NaMgHg2F8 [C2/m] was studied in r²SCAN, where its site-resolved magnetic moment (Hg) equals 0.17 μB.
Sr4PdSn [C2/c, monoclinic] was studied in r²SCAN, where its average Bader volume per Sr atom equals 27.7 Å3, its average Bader volume per Pd atom equals 50.3 Å3 and its average Bader volume per Sn atom equals 68.4 Å3.
Within r²SCAN, SrIr3Ga4 [P4/mmm, tetragonal] is found to have an orbital-resolved DOS at EF for Sr 4d (eV⁻¹ per Sr atom) of 0.20, an orbital-resolved DOS at EF for Ir 5d (eV⁻¹ per Ir atom) of 0.55, an orbital-resolved DOS at EF for Ga 4s (eV⁻¹ per Ga atom) of 0.041 and an orbital-resolved DOS at EF for Ga 4p (eV⁻¹ per Ga atom) of 0.32.
Within r²SCAN, Zr6C5 [C2/m, monoclinic] is found to have an interband contribution to ε2 at 0.5 eV of 21, an interband contribution to ε2 at 0.75 eV of 22, an interband contribution to ε2 at 1 eV of 20, an interband contribution to ε2 at 1.25 eV of 14, an interband contribution to ε2 at 1.5 eV of 12 and an interband contribution to ε2 at 2 eV of 15.
Within r²SCAN, Mg8Ir2Pd [Immm, orthorhombic] is found to have an electronic density of states at the Fermi level N(EF) of 0.40 per eV per atom.
Within r²SCAN, ZrZn2Ge [I4/mmm, tetragonal] is found to have an interband contribution to ε2 at 0.5 eV of 30, an interband contribution to ε2 at 0.75 eV of 22, an interband contribution to ε2 at 1 eV of 23, an interband contribution to ε2 at 1.25 eV of 27, an interband contribution to ε2 at 1.5 eV of 28 and an interband contribution to ε2 at 2 eV of 27.
Within r2SCAN+U, K3CaCr2O8H [C2/m, monoclinic] is found to have a formation enthalpy of -2.1 eV per atom.
Within r²SCAN, CsClO2 [Cmcm, orthorhombic] is found to have a shear modulus of 6.8 GPa, an E of 17.9 GPa, a transverse contraction ratio of 0.33, a mass per unit volume of 3.60 g/cm³, a bulk modulus of 16.0 GPa and an AU of 0.66.
KMgAlSb2 [C2/m, monoclinic] was studied in HSE06, where its theoretical E_gap equals 1.4 eV.
Within r²SCAN, Co3Al4 [R-3m, rhombohedral] is found to have an average volume per atom of 13 A^3/atom.
Within r²SCAN, CaAmV2O8 [I-4m2, tetragonal] is found to have an effective electron mass in the c direction of 4.3 m₀.
Within r²SCAN, Sc4PtIn12 [Im-3m, cubic] is found to have a theoretical fundamental gap including spin–orbit effects of 0.00 eV.
Within r2SCAN+rVV10, TlBr2Cl [Pnna] is found to have an average volume per atom of 30 A^3/atom.
Within r2SCAN+rVV10, Hf(HPO4)2·H2O [P2_1/c, monoclinic] is found to have a valence-band density-of-states effective mass of 9.3 m₀, an effective valence band density of states (300 K) of 7.1e+20 cm⁻³ and a valence-band separation Ev1 − Ev2 of 0.00 eV.
NaMgBi [P4/nmm, tetragonal] was studied in r2SCAN + spin-orbit coupling, where its band gap Eg including spin-orbit coupling (r2SCAN) equals 0.25 eV.
Within r2SCAN+U, Zn2MnO3 [Cc, monoclinic] is found to have an average volume per atom of 12 A^3/atom.
Within r²SCAN, BaLaAg3 [Cmcm, orthorhombic] is found to have a site-resolved magnetic moment (La) of 0.15 μB.
Li3Mn2US6 [C2/m] was studied in r²SCAN, where its E above hull equals 0.0 meV per atom, its atomisation energy per atom equals 4.32 eV per atom, its mass per unit volume equals 4.28 g/cm³ and its E_form (SOC) equals -1.460 eV per atom.
Within r²SCAN, CuZn2Al [Pmmn, orthorhombic] (remark: metallic, and in good metals electrons carry most of the heat) is found to have a B/G of 1.91, a longitudinal wave velocity of 5.19 km/s, a shear-wave speed cs of 2.88 km/s, an average acoustic velocity of 3.21 km/s, a Debye temp. of 401 K and a κL,min of 1.1 W/m·K.
K2TlCuCl4 [Cmcm, orthorhombic] was studied in r2SCAN+rVV10, where its Cu–Cl nearest-neighbor distance equals 2.33 Å, its K–Cl nearest-neighbor distance equals 2.95 Å and its Tl–Cl nearest-neighbor distance equals 3.22 Å.
Within r²SCAN, KCuPaS3 [Cmcm, orthorhombic] is found to have an average volume per atom of 24 A^3/atom.
Gd2US5 [Pnma, orthorhombic] was studied in r²SCAN, where its effective valence band density of states (300 K) equals 8.5e+19 cm⁻³, its ΔE to next VB (same spin) equals 0.00 eV and its magnitude of the VBM offset between spin channels equals 1.13 eV.
Within r²SCAN, Bi2PtO4 [P4/ncc, tetragonal] is found to have a worst-axis ρ0λ of 133 ×10⁻¹⁶ Ω m².
Within r²SCAN, Ru2CuZn [P4mm] is found to have a formation enthalpy of 0.0 eV per atom.
Within r²SCAN, Ga2SiF6 [Fm-3m, cubic] is found to have a theoretical E_gap of 4.7 eV.
Within r2SCAN+U shifted to the HSE06 gap, NaMoP2O7 [P2_1/c, monoclinic] is found to have a refractive index in the long-wavelength limit of 1.73, an optical permittivity ε_opt of 2.98, a refractive index at 589 nm of 1.75, a long-wavelength Δn of 0.033, a birefringence (λ = 589 nm) of 0.037 and an Abbe number Vd of 43.
Within r²SCAN, Mg3RuPd2Sn3 [P-62m, hexagonal] is found to have a CIE L* of 74, a CIELAB red-green coordinate a* of 1, a yellowness (b*) of -1 and a colour coordinate C* (CIELAB) of 1.
Within r²SCAN, Mg4Au5Zn [P4/mmm, tetragonal] is found to have a free-carrier plasma frequency of 8.17 eV, a square root of the mean-square Fermi velocity of 13.1 ×10⁵ m/s, a bulk resistivity × electron mean free path of 9.93 ×10⁻¹⁶ Ω m², an ωp,min of 7.75 eV, a largest principal plasma frequency of 8.37 eV and a product of resistivity and electron mean free path along the most favourable axis of 9.45 ×10⁻¹⁶ Ω m².
C7H6ClNO4S [P-1] was studied in r2SCAN+rVV10, where its absolute value of the nuclear quadrupole coupling constant of sulfur equals 2.91 MHz, its position of the highest-frequency peak in the sulfur NQR spectrum equals 1.49 MHz, its electric field gradient (EFG) Vzz at chlorine nuclei equals 37.5 ×10²¹ V/m², its Cl-site field-gradient asymmetry parameter equals 0.26, its absolute value of the nuclear quadrupole coupling constant of chlorine equals 74.0 MHz and its position of the highest-frequency peak in the chlorine NQR spectrum equals 37.4 MHz.
Within r2SCAN shifted to the HSE06 gap, BeCr2Se4 [Fd-3m] is found to have a refractive index in the long-wavelength limit of 3.03, an optical permittivity ε_opt of 9.18, a refractive index at 589 nm of 3.75, a lowest photon energy with direct absorption coefficient α_dir ≥ 1 μm⁻¹ of 1.93 eV, a theoretical E_onset − Eg of 0.44 eV and a lowest photon energy with direct absorption coefficient α_dir ≥ 10 μm⁻¹ of 2.29 eV.
Within r2SCAN+U+rVV10, Ni(UO2)2(AsO4)2·12H2O [P-1] is found to have a H–O nearest-neighbor distance of 0.97 Å, an As–O nearest-neighbor distance of 1.68 Å, a U–O nearest-neighbor distance of 1.79 Å and a Ni–O nearest-neighbor distance of 2.05 Å.
Ba4AgInI2 [P2/m] was studied in r2SCAN+rVV10, where its formation enthalpy equals -1.0 eV per atom.